Simulation summary

According to RPBE, Pb at the Σ9 (221)[1-10] symmetric tilt grain boundary in fcc Au (one solute atom per 0.77 nm²) (remark: the same calculation in r2SCAN missed its lab check) has a segregation energy from a substitutional site in bulk Au (negative if bound) (most stable site) of -0.45 eV.